First-principles data

Task: estimate the DFT (r2SCAN) result for As2SrZn (I4/mmm, no. 139).
Answer: average QTAIM charge of Sr 1.42 e, average QTAIM charge of Zn 0.50 e and average QTAIM charge of As -0.96 e

Task: estimate the DFT (r2SCAN) result for Ti5Rh6Cu (Immm).
Answer: average QTAIM charge of Ti 1.50 e, average QTAIM charge of Rh -1.23 e and average QTAIM charge of Cu -0.11 e

Q: What does DFT (r2SCAN) give for Bi6O12Te (R-3, no. 148)?
A: The average QTAIM charge of Bi is 1.96 e, the average QTAIM charge of Te is 3.42 e and the average QTAIM charge of O is -1.27 e.

Q: What does DFT (r2SCAN) give for N2SnY3 (P63/mmc, no. 194)?
A: The average QTAIM charge of Y is 1.75 e, the average QTAIM charge of Sn is -1.21 e and the average QTAIM charge of N is -2.02 e.